First-principles data

With DFT (PBEsol), we obtain for a (100)-oriented surface of E-phase TiNiSi (film thickness 12.2 Å) a surface energy of 2.9 J m-2.
With DFT-LDA, we obtain for a neutral Zr vacancy defect in ZrSiS in P4/nmm (24-atom supercell) an average outward displacement of the defect's nearest neighbors of -0.011 Å and a largest displacement of a host atom of 0.099 Å.
With DFT-LDA, we obtain for a sheet of SnGeSe2 in P21/m (2 layers) an electron affinity of 4.2 eV.
Calculations on neutral B in an interstitial position in Pd3Ru in P6_3/mmc (supercell of 24 atoms, under ruthenium-rich conditions) with DFT (PBEsol) yield a formation energy of -0.5 eV.
Calculations on a (100)-oriented surface of ordered Ga0.2Al0.8Sb in Imm2 (film thickness 8.7 Å) with DFT (PBEsol) yield an electron affinity of 4.2 eV.
Calculations on a neutral Zn vacancy defect (site 3 of 4) in 8H-ZnS (48-atom supercell) with r2SCAN meta-GGA (remark: doubtful: the moment doesn't fit the electron count, so bands are partly filled on this k-mesh) yield a cell spin magnetic moment of 1.062 μ_B and a largest atomic spin magnetic moment of 0.128 μ_B.
With DFT-LDA, we obtain for a (11-20)-oriented surface of Mg2PCl in P-6m2 (film thickness 6.7 Å) a theoretical minimum direct band gap of 1.449 eV.
With LDA (VWN), we obtain for MnZn in Pm-3m a DOS within ~0.2 eV of EF of 0.605 states/eV per atom, an avg. Fermi velocity vF of 2.773 10⁵ m/s, a spin polarization near the Fermi level of -63.25 % and a largest atomic spin magnetic moment of 2.690 μ_B. As measured, Mn0.50Zn0.50 (alloy, β1, CsCl type, Pm-3m) has an ordered moment of 3.4 μB (for Mn, canted, total Mn moment, neutron diffraction).